Calculated properties

Compound & System & Theory & Remark & C_Q (e²qQ/h) of ¹⁷O [MHz] \\
\hline
amorphous-phase InGaZnO₄ & O atom (bonded to 1 In, 2 Ga and 1 Zn at 1.86 to 2.22 Å), defect-free, quenched sample 3 & HSE06 on r2SCAN geometries & such values missed their lab check; a learned potential made the glass & 1.97 \\